the gas-phase dissociative ionization e⁻ + Si(iBu)Cl2 → Si(iBu)Cl + Cl⁺ + 2 e⁻ / ωB97M-V//ωB97X-D3(BJ) (remark: not checked against measurements) / thermochemical threshold at 0 K: 16.28 eV